Computed values

Q: What does HSE give for the (S(Si)–Ge(Si)) defect complex in diamond cubic silicon (charge +1, spin 1/2, about C3v symmetry, nucleus: Si with 4 Si at 2.35 to 2.36 Å, 5.76 Å from the atom with the most spin, mean of 3 alike) (remark: the isotropic part lacks core polarization)?
A: The isotropic HFCC of ²⁹Si is -28.3 MHz and the ²⁹Si anisotropic hyperfine parameter b (with A∥ = a + 2b) is -1.62 MHz.

Q: What does DD-PBE0 on HSE06 geometries give for the (Mg(Si)–F(C)) defect complex in 4H-silicon carbide [P6₃mc] (4H polytype, charge 0, spin 1/2, on the hexagonal site of C and the quasi-cubic site of Si, about C1 symmetry, nucleus: Si with 3 C at 1.85 to 1.86 Å, with the most spin) (remark: this charge is never the stable one; the isotropic part lacks core polarization)?
A: The isotropic HFCC of ²⁹Si is -291 MHz and the ²⁹Si anisotropic hyperfine parameter b (with A∥ = a + 2b) is -58.8 MHz.

Task: estimate the DD-PBE0 on HSE06 geometries result for Mg on Si's site next to interstitial O in β-Si3N4 [P63/m] (charge -1, spin 1/2, about Cs symmetry, nucleus: Si with 4 N at 1.71 to 1.79 Å, 2.5 Å from the atom with the most spin, mean of 2 alike) (remark: the isotropic part lacks core polarization).
Answer: isotropic HFCC of ²⁹Si -3.51 MHz and ²⁹Si anisotropic hyperfine parameter b (with A∥ = a + 2b) -2.41 MHz